According to PET-MAD-S 1.6 (machine-learned potential), VW$_7$Mo$_4$Pd$_4$ (I4mm) has a transverse speed of sound in a polycrystal of 2.337 km/s and an elastic Debye temperature of 313.6 K.
At the PET-MAD-S 1.6 (machine-learned potential) level, LiAg$_5$Sc$_2$Bi$_4$ (C2/m) shows a transverse speed of sound in a polycrystal of 1.420 km/s and an elastic Debye temperature of 168.5 K.
According to PET-OMat-S (machine-learned potential), ordered CoAl$_{1.5}$Ga$_{0.5}$ (Pn$\bar{3}$m) has a transverse speed of sound in a polycrystal of 2.901 km/s and an elastic Debye temperature of 392.2 K.
At the PBEsol level, PdNi$_4$ (I4/mmm) shows a transverse speed of sound in a polycrystal of 3.065 km/s and an elastic Debye temperature of 454.9 K.
At the SevenNet-l3i5 (machine-learned potential) level, TiRe$_3$Pd$_{10}$Cu$_2$ (Pmmm) shows a transverse speed of sound in a polycrystal of 2.019 km/s and an elastic Debye temperature of 275.6 K.
According to PET-OMat-S (machine-learned potential), Cd$_3$SnPb$_2$As$_3$Sb$_3$ (Cm) has a transverse speed of sound in a polycrystal of 1.421 km/s and an elastic Debye temperature of 147.0 K.
According to MACE-MPA-0 (machine-learned potential), IrNiRu$_2$Cu$_2$ (C2/m) has a transverse speed of sound in a polycrystal of 2.837 km/s and an elastic Debye temperature of 401.0 K.
According to PET-OMat-S (machine-learned potential), Zr$_3$Ti$_2$C$_4$N (Imm2) has a transverse speed of sound in a polycrystal of 5.058 km/s and an elastic Debye temperature of 730.7 K.